When gaseous GeO (name: germanium monoxide) is calculated with B2GP-PLYP-D3(BJ)//ωB97X-D3(BJ) (remark: not checked against measurements), the adiabatic ionisation potential (AIP) is 11.00 eV, the vertical electron affinity is 0.07 eV, the adiabatic electron affinity is 0.18 eV and the anion VDE is 0.20 eV.
We ran ωB97M-V//ωB97X-D3(BJ) on the gas-phase dissociation ZrFCl2 → ZrFCl + Cl (remark: not checked against measurements) and found that its dissociation energy at 0 K is 5.36 eV.
When a homonuclear pair of neutral zinc atoms in isolation (most stable electronic state found within the spin-unrestricted approach) is calculated with scalar-relativistic r2SCAN, the total spin squared ⟨S²⟩ at an interatomic distance of 1.2 Å is 2.01, the total spin squared ⟨S²⟩ at an interatomic distance of 1.3 Å is 2.01, the total spin squared ⟨S²⟩ at an interatomic distance of 1.4 Å is 2.01, the total spin squared ⟨S²⟩ at an interatomic distance of 1.5 Å is 0.00, the total spin squared ⟨S²⟩ at an interatomic distance of 1.6 Å is 0.00 and the total spin squared ⟨S²⟩ at an interatomic distance of 1.8 Å is 0.00.
We ran RPBE on S substituting for Cu at the Σ5 (310)[001] symmetric tilt grain boundary in θ-CuAl2 (one solute atom per 0.91 nm²) (remark: not checked against measurements; the solute relaxes over 1 Å off that site) and found that its ΔE_seg for the lowest-energy segregation site, bulk CuAl2 substitutional reference (negative = attractive) is -0.66 eV.
When Mn incorporated on the Ga sublattice in InGaZnO4 (indium gallium zinc oxide) [P2/m] (ordered cation arrangement, net magnetization 2 μB (q = +2), 3 μB (q = +1)) is calculated with HISS (remark: from an extrapolated curve; such barriers missed their lab check, and real ones can be far lower), the classical barrier to electron trapping by the defect in charge state +2, from configuration-coordinate curves is 0.75 eV, the Marcus electron-capture barrier, q = +2 is 1.07 eV and the Marcus-theory energy barrier to hole capture, initial charge +1 is 0.18 eV.
When solid Al(C9H11F6N2O)(Me)2 (C9H11F6N2O has SMILES CN(C)CCN=C(C=C([O-])C(F)(F)F)C(F)(F)F) (molecular crystal (hypothetical), prototype: In analogue, space group: P21/c, f.u. per primitive cell: 4, disorder: approximated by an ordered model) is calculated with PBE0-D4//rev-vdW-DF2 (remark: the same calculation in rev-vdW-DF2 missed its lab check on differences between like compounds; melting and decomposition are ignored; this method overstates metal-organics' vapor pressures, on average over tenfold), the log10 of the vapor pressure in Pa at 25 °C is 2.3, the log10 of the vapor pressure in Pa at 75 °C is 4.4, the log10 of the vapor pressure in Pa at 125 °C is 6.0 and the sublimation temperature at 1 Torr vapor pressure is 294 K.
We ran RPBE + transition-state theory with r2SCAN vibrations on an Al interstitial in Zr4Al3 intermetallic [P6/mmm] (remark: the same calculation in r2SCAN missed its lab check on diffusion in compounds; a lower path may exist) and found that its log10 D_defect (cm²/s) at 300 °C, in-plane (⊥ c) is -4.5.
When the surface reaction CH2CCH_ads → CH2C_ads + CH_ads over Cu(111) is calculated with rev-vdW-DF2 (remark: not checked against measurements), the surface reaction energy ΔE, each adsorbate in its own cell is 1.33 eV.
When the gas-phase dissociative ionization e⁻ + MoCl3(NEtMe) → MoCl3 + NEtMe⁺ (rearranged) + 2 e⁻ is calculated with r2SCAN-D4//ωB97X-D3(BJ) (remark: not checked against measurements), the 0 K thermochemical threshold energy is 8.24 eV.
When an O atom (bonded to 4 In; 3.13 Å from the defect) at interstitial H (charge -1; as a hydroxyl; nearest metals Zn at 2.3 Å, In at 2.5 Å, In at 2.6 Å, In at 2.6 Å and In at 2.8 Å) in a-InGaZnO (In:Ga:Zn = 4:1:1) is calculated with DFT (r2SCAN) (remark: not checked against measurements; a learned potential made the glass; it may ionize in a larger cell; metals trap two of the electrons, and in HSE06 such forms are almost never as stable as charge +1; without the cell's charged background, about 0.2 eV higher per unit of positive charge; with the core hole its sign may differ), the O 1s XPS binding energy shift (initial-state approximation) referenced to the mean of all O sites in the defect-free film is -0.27 eV and the change in the atom's initial-state O 1s binding energy on introducing the defect is 0.06 eV.
We ran ωB97M-V//ωB97X-D3(BJ) on gaseous S(O)H (name: hydridooxosulfur) and found that its proportion of O 2p character in the extra electron's orbital in the optimised anion structure is 49 %, its proportion of S 3p character in the extra electron's orbital in the optimised anion structure is 46 %, its share of the attached electron's orbital in the relaxed anion not accounted for by the isolated atoms' occupied shells is 5 % and its RMS radius of the excess-electron orbital in the relaxed anion is 1.6 Å.
We ran DD-RSH-CAM on Sc on C's site in 3C-SiC [F-43m] (remark: this method missed its lab check) and found that its lowest stable net charge is 0.00 e.
When Sn incorporated on the As sublattice in monoclinic As2Se3 (4e site, 3-fold Se coordination, ⟨d⟩ = 2.42 Å) is calculated with r2SCAN+rVV10 with HSE06 band edges (remark: a charge may not be stable; this method missed its lab check on levels), the ZPL energy for electron capture by the 0 charge state is 1.18 eV, the E_rel (e⁻ capture at q = 0) is 0.39 eV, the average phonon energy ⟨ħω⟩ for electron trapping at a defect of charge 0 is 17 meV, the lower bound on the Huang–Rhys factor S for electron capture in charge state 0 is 23.2, the classical energy barrier to non-radiative electron capture by the defect in charge state 0 is 0.41 eV and the photoluminescence linewidth at 300 K for recombination of a conduction-band electron with the defect in charge state 0 is 0.34 eV.
When Hf on Si's site next to a vacancy of O in α-quartz SiO2 [P3221] (charge 0, atom: Si with 3 O at 1.64 to 1.65 Å, 1.5 Å from the defect) is calculated with PBEsol ΔSCF on r2SCAN geometries (remark: such values missed their lab check; the frozen core may make Si's shifts 10 to 20% too large), the Si 2p binding energy shift with respect to the pristine bulk is -1.43 eV.
We ran CCSD(T)//ωB97X-D3(BJ) on the AsO2⁺ + Br + 2e⁻ channel in electron ionization of gaseous AsO2Br (remark: not checked against measurements) and found that its 0 K thermochemical threshold energy is 12.78 eV.
We ran hybrid DFT (HSE06) on monoclinic P21/c HfO2 with 12.5% cation-site Nd doping and 3.12% of O sites vacant for charge compensation (zero pressure, one Hf28Nd4O62 SQS) (remark: not checked against measurements) and found that its shortest edge length of the pseudo-cubic unit cell is 5.193 Å, its bpc (apc ≤ bpc ≤ cpc) is 5.224 Å and its longest pseudocubic lattice constant is 5.348 Å.
When an interstitial N atom in monoclinic HfO2 (M_tot = 0 μ_B at q = -1, M_tot = 1 μ_B at q = -2) is calculated with DD-r2SCAN (remark: one charge is never the lowest (negative U)), the total mass-weighted distortion ΔQ (-1/-2) is 6.27 amu^½ Å and the largest atomic displacement between the -1 and -2 charge states is 0.76 Å.
We ran RPBE//r2SCAN+rVV10 on the etch step *IrF + *F → IrF2(g) (the Ir is an adatom, and takes F from the terrace) on Ir(111) whose terrace holds 3.9 F atoms per nm² (periodic surface cell, 1.02 nm² in area) (remark: not checked against measurements; a higher saddle may lie on the way; the open-shell product is less sure) and found that its largest cumulative energy rise from any state to a later one on the reaction and desorption pathway is 3.14 eV.
We ran DFT-PBEsol on the band of the rock of CH2 bonded to C and N (mixed with the rock of CH3 bonded to C; the lower in wavenumber of 2 such; 2 modes per cell) at the reacting site after the step Ge-H* + Hf(NEtMe)4 → Ge-Hf(NEtMe)3* + HNEtMe on Ge(100)-(2×1), with one H on each dimer atom (1.3 nm² cell) (remark: not checked against measurements; the product may have lower forms) and found that its out-of-plane IR intensity per cell is 0.5 km/mol.
When the gas-phase dissociative electron attachment e⁻ + GeCl2(OMe) → GeCl(OMe) + Cl⁻ is calculated with B2GP-PLYP-D3(BJ)//ωB97X-D3(BJ) (remark: not checked against measurements), the 0 K thermochemical threshold energy is -1.71 eV.
We ran RPBE//rev-vdW-DF2 on the reaction Ir(C2H4)2(Cp)* → Ir(cyclo[CCHCHCHCH])(C2H4)2* + H* on Al/Ir-terminated IrAl(110) (remark: the reactant is unbound in this method, so this means little) and found that its ETS − EIS, with the adsorbed reactant as initial state is 0.31 eV.
When a free-standing 0.74 nm diameter [001] nanowire of NiSi [Pnma] (20 atoms per repeat, as Ni10Si10) is calculated with PBEsol on rescaled r2SCAN geometries (remark: partly reconstructed from the ideal cut), the density of states at the Fermi level is 0.600 states/(eV atom).
When H_i near the Al2O3/Al0.25Ga0.75N(0001) interface (5.0 Å into the Al0.25Ga0.75N from interface 2, the N face, (000-1), of Al0.25Ga0.75N against Al2O3, bonded to 1 Ga + 1 N at charge +1, bonded to 1 Al + 2 Ga at charge -1) is calculated with TASK (remark: one site in one model; the same calculation in HSE06 missed its lab check), the disproportionation energy U_eff for 2 D^q → D^(q+1) + D^(q−1), q = 0 is -1.82 eV.
We ran LDA on r2SCAN+rVV10 geometries on Y in place of Hf paired with a vacancy of O at the head-to-tail 90° domain wall on (011) in polar orthorhombic (Pca21) HfO2 (a twin that exchanges b and c, by the operation (a,c,b), charge +1, defect at (0, 0, 0) and (0.25, -0.25, -0.25) of the non-polar parent's cell, 3-fold O site, one defect per 74 Å² of wall, wall moving with oxygen staying in its cation tetrahedron) (remark: not checked against measurements; the periodic cell distorts the wall's potential step; the wall slides freely from some places; only estimated from the clean wall's barrier; uncorrected for its images' field, which can attract the wall) and found that its overall energy barrier for the domain wall to pass the defect, easier direction is 0.814 eV and its overall energy barrier for the domain wall to pass the defect, harder direction is 0.814 eV.
When the gas-phase reaction TaF4(NMe2) → TaF3(NMe2) + F is calculated with r2SCAN-D4//PBE0-D3(BJ), the bond dissociation energy at 298 K (as an enthalpy) is 590.1 kJ mol⁻¹.
When layered hexagonal (held flat) GaN with Gd on 33.3% of the cation sites (stress-free, one quasi-random Ga32Gd16N48 cell) is calculated with DFT (LDA) (remark: not checked against measurements), the energy relative to the wurtzite-type (B4) structure is 262.8 meV per formula unit.
We ran DFT (r2SCAN) on an O atom (bonded to 1 In, 1 Ga and 2 Zn; 3.65 Å from the defect) at interstitial H (charge +1; as a hydroxyl; nearest metals Zn at 2.5 Å, Zn at 2.5 Å, Zn at 2.5 Å, In at 2.6 Å and Zn at 3.1 Å) in amorphous In-Ga-Zn oxide (In:Ga:Zn = 1:3:6) (remark: such values missed their lab check; a learned potential made the glass; the sign means little, as η is near 1) and found that its NQCC C_Q for ¹⁷O is -1.93 MHz and its η (EFG) is 0.94.
When an O atom (bonded to 1 In, 1 Ga and 1 Zn; to 1 In and 2 Ga without the defect; 2.58 Å from the defect) at interstitial H (charge -1; as H on metal; nearest metals Ga at 1.6 Å, Zn at 1.7 Å, Ga at 2.5 Å, Ga at 3.0 Å and In at 3.0 Å) in a-InGaZnO (In:Ga:Zn = 2:3:1) is calculated with DFT (r2SCAN) (remark: such values missed their lab check; a learned potential made the glass; usually not the lowest form at this charge; includes a lasting rearrangement of the glass; the sign means little, as η is near 1), the NQCC C_Q for ¹⁷O is 3.99 MHz and the η (EFG) is 0.94.
We ran r2SCAN+rVV10 on Si2Cl6 adsorbed on a full inhibitor layer of aniline (bound by aniline → C6H6N* + ½ H2; 2.0 per nm²), less one molecule per cell, on bare W(110) (1.48 nm² cell) (remark: not checked against measurements; a better pose may have been missed) and found that its ΔE_ads for the molecularly adsorbed state (negative = stable) is -0.81 eV.
When Ru on Al's site in Ni2Al3 [P-3m1] (the 2d Al site) is calculated with DFT (r2SCAN), the point-defect relaxation volume from a 180-site supercell calculation is -0.1 Å^3, the nearest defect atom–Ni distance is 2.46 Å and the net atomic charge of the Ru defect atom from Bader analysis is -1.01 e.
When layered hexagonal (held flat) Ga0.75Sc0.25N with La on 16.7% of the cation sites (stress-free, one quasi-random Ga28Sc12La8N48 cell) is calculated with DFT (LDA) (remark: not checked against measurements), the lattice parameter a is 3.535 Å and the c is 4.718 Å.
When polar orthorhombic (Pca21) HfO2 with Sn on 6.25% of the cation sites ((111) film at +2% biaxial strain, one quasi-random Hf30Sn2O64 cell) is calculated with r2SCAN+rVV10, the mass density is 10.120 g/cm3 and the effective phonon frequency of the polar modes is 286 cm^-1.